First-principles data

formula; space group; case; functional; remark; result
3C-SiC; F-43m; interstitial B, charge +3, no free-carrier scattering, 1e20 defects/cm³; r2SCAN + T-matrix and Boltzmann transport; "this method missed its lab check on dopants that give free carriers; the defect's scattering is probably a little low; may not be converged in the phonon mesh"; κ_lat at 300 K with defect-induced IFC changes alone (defect mass set to zero) 353 W/mK
alpha-alumina; R3̄c; Cl at the O position, charge +1, no free-carrier scattering, 1e20 defects/cm³, averaged over directions; PBEsol (partly with r2SCAN force constants) + T-matrix and Boltzmann transport; "the same calculation in r2SCAN missed its lab check on dopants that give free carriers; the defect's scattering is probably a little low"; κ_lat at 300 K with the defect modeled as a pure force-constant perturbation 32.5 W/mK